{"compound": "Rh_3/m-HfO₂(-111) with 2.3 terminal OH/nm² and 2.3 bridging OH/nm²", "system": "most stable configuration found, no reaction with the surface", "method": "rev-vdW-DF2", "remark": "the same calculation in r2SCAN+rVV10 missed its lab check; may include a change of the surface itself; rests on an intact structure that is metastable against reacting with the surface", "island binding energy per atom with respect to well-separated adatoms (> 0 if bound) [eV]": 0.37, "reaction energy for cluster(N) → cluster(N−1) + isolated adatom, all adsorbed [eV]": 0.68}
{"compound": "Mn3/H-Si(111), with one H on every top Si atom", "system": "lowest-energy configuration found, surface reaction allowed", "method": "rev-vdW-DF2", "remark": "the same calculation in r2SCAN+rVV10 missed its lab check; an atom lies within the surface; includes the cost of raising sunken adatoms to the surface; it reacts with the surface, and a lower structure may well be missing; its magnetic state differs between methods", "island binding energy per atom with respect to well-separated adatoms (> 0 if bound) [eV]": 0.23}
{"compound": "Nb_5 cluster on monolayer MoSe₂", "system": "most stable configuration found, no reaction with the surface", "method": "r²SCAN+rVV10", "remark": "this method missed its lab check", "island binding energy per atom with respect to well-separated adatoms (> 0 if bound) [eV]": 2.06, "reaction energy for cluster(N) → cluster(N−1) + isolated adatom, all adsorbed [eV]": 3.11, "E_f/atom, referenced to the bulk metal [eV]": 2.53, "binding energy per atom relative to free atoms (positive = bound) [eV]": 4.23}
{"compound": "2-atom Bi cluster on the bare, p(2×2)-reconstructed Ge(100) surface with buckled dimers", "system": "most stable configuration found, no reaction with the surface", "method": "r²SCAN+rVV10", "remark": "this method missed its lab check; may include a change of the surface itself", "island binding energy per atom with respect to well-separated adatoms (> 0 if bound) [eV]": 0.65, "reaction energy for cluster(N) → cluster(N−1) + isolated adatom, all adsorbed [eV]": 1.29}
{"compound": "cluster of 3 cobalt atoms on the (101) face of α-cristobalite SiO₂ bearing 4.9 NH₂ groups per square nanometer", "system": "most stable configuration found, no reaction with the surface", "method": "rev-vdW-DF2", "remark": "the same calculation in r2SCAN+rVV10 missed its lab check; may include a change of the surface itself; the surface is metastable, as it has a lower form; the flat form isn't level", "island binding energy per atom with respect to well-separated adatoms (> 0 if bound) [eV]": 0.60, "E_f/atom, referenced to the bulk metal [eV]": 2.73, "binding energy per atom relative to free atoms (positive = bound) [eV]": 2.44}
{"compound": "a 2-atom Bi cluster on monolayer 1T-SnS2", "system": "lowest form found, unreacted with the surface", "method": "rev-vdW-DF2", "remark": "the same calculation in r2SCAN+rVV10 missed its lab check; the intact adatom is only metastable", "island binding energy per atom with respect to well-separated adatoms (> 0 if bound) [eV]": 0.48, "reaction energy for cluster(N) → cluster(N−1) + isolated adatom, all adsorbed [eV]": 0.96}
{"compound": "Fe_2 on clean GaAs(110)", "system": "most stable configuration found, no reaction with the surface", "method": "rev-vdW-DF2", "remark": "the same calculation in r2SCAN+rVV10 missed its lab check; an atom lies within the surface; rests on an intact structure that is metastable against reacting with the surface; the flat form isn't level", "island binding energy per atom with respect to well-separated adatoms (> 0 if bound) [eV]": 0.38, "reaction energy for cluster(N) → cluster(N−1) + isolated adatom, all adsorbed [eV]": 0.76, "E_f/atom, referenced to the bulk metal [eV]": 1.75, "binding energy per atom relative to free atoms (positive = bound) [eV]": 3.28}
{"compound": "a 5-atom W cluster on bare RuAl(110)", "system": "lowest form found, unreacted with the surface", "method": "r²SCAN+rVV10", "remark": "this method missed its lab check; the program warned about an electronic state; the slab's magnetism may be an artefact", "island binding energy per atom with respect to well-separated adatoms (> 0 if bound) [eV]": 0.48, "reaction energy for cluster(N) → cluster(N−1) + isolated adatom, all adsorbed [eV]": 1.25, "E_f/atom, referenced to the bulk metal [eV]": 1.62, "binding energy per atom relative to free atoms (positive = bound) [eV]": 6.73, "fragmentation energy into adsorbed clusters of 3 and 2 atoms [eV]": 1.51}